{"compound": "tetragonal BeCdGe₂P₄", "space_group": "I4̄", "method": "r2SCAN meta-GGA", "density ρ [g/cc]": 4.077, "mean distance to the closest neighbouring atom [angstrom]": 2.284, "a-axis lattice constant [angstrom]": 5.443, "unit cell dimension c [angstrom]": 10.74, "⟨d_NN⟩ (Ge site, 4-fold coordination) [angstrom]": 2.341}
{"compound": "orthorhombic molybdenum monocarbide (MoC)", "space_group": "Cmcm", "method": "r2SCAN meta-GGA", "V/N [A^3/atom]": 11.3}
{"compound": "In6Se3S", "space_group": "Pm", "method": "N12", "average DOS within approximately ±0.4 eV of the Fermi level [states/eV per atom]": 0.227, "E_mix (ref. In₃Se₂ and In₃S₂, both R3̄m) [meV atom⁻¹]": 3.639}
{"compound": "monoclinic Mg₆Zr₂NbPb₃", "space_group": "C2/m", "method": "PBEsol+DMFT", "largest long-lived d-shell local moment in the paramagnetic state [μB]": 0.539, "largest instantaneous d-shell magnetic moment [μB]": 1.902, "quasiparticle mass renormalisation": 1.171}
{"compound": "Cs2Cu2TeSe", "space_group": "Pm", "method": "HSE06 hybrid DFT", "maximum zone-centre vibrational frequency of the computational cell [cm⁻¹]": 304.3, "E_mix (ref. CsCuSe and CsCuTe, both Cmcm) [meV atom⁻¹]": 3.923}
{"compound": "ZrTiAu", "space_group": "I4mm", "method": "HSE06 hybrid DFT", "formation enthalpy [eV/atom]": -0.40}
{"compound": "rhombohedral AlFBrI", "space_group": "R3m", "system": "constrained to the ScFBrI lattice", "method": "r2SCAN+D3(BJ)", "remark": "without LO-TO splitting", "highest optical phonon frequency at Γ [cm⁻¹]": 367}
{"compound": "trigonal HfCr₂SiC₄", "space_group": "P3m1", "method": "MACE-MPA-0 (machine-learned potential)", "remark": "without LO-TO splitting", "highest optical phonon frequency at Γ [cm⁻¹]": 604}